Computed values

CdI2-type hafnium(IV) sulfide, isolated sheet, 1 layer; PBE+D3(BJ); electron affinity 5.12 eV
δ-Al3Ni2 [P-3m1], (0001) slab, 14.7 Å film; PBE; work function φ 4.33 eV
ordered Ta0.5Nb0.5N [Pmm2], O_N (next to 2 Nb and 4 Ta), 6.25% O; optB88-vdW; electronic DOS in a window of about ±0.4 eV centered on the Fermi energy 0.081 states/eV per atom
MnNiCl2Br2 [C2/m], isolated sheet, 2 layers; r2SCAN+rVV10; magnetic moment 1.17 μ_B/atom
Ti2GaAs3 [P-6m2], neutral Ga interstitial, 24-atom cell, from the pure elements; LDA (remark: doubtful: it includes the strain energy of another functional's geometry); defect formation energy -0.29 eV
Hf2ZrSi3O12 [P1]; revPBE; CBM effective mass 1.81 m_0
Hf2Nb2CN3 [Pm], O_N (site 1 of 3), under -0.75% of biaxial strain in the (001) plane ({0001} on the underlying hexagonal axes), 16.7% O; LDA; electronic DOS in a window of about ±0.4 eV centered on the Fermi energy 0.286 states/eV per atom
ordered HgSe0.25Te0.75 [R3m], neutral Hg_i, 32-atom cell, from the pure elements; PBE; defect formation energy 1.06 eV